Calculated properties

| Formula | System | Functional | Remark | Length of the new H-C bond in the product [Å] |
|---|---|---|---|---|
| amorphous Si3N4 with 4.3 NH2 and 4.3 NH per nm² | reaction N-H* + IiPr → N* and (IiPr·H)* (IiPr = 1,3-diisopropylimidazol-2-ylidene), 2.33 nm² cell | r²SCAN+rVV10 | its edge-sharing tetrahedra may be unusually reactive; one patch of a glass that a learned potential made; the slab has a lower form | 1.09 |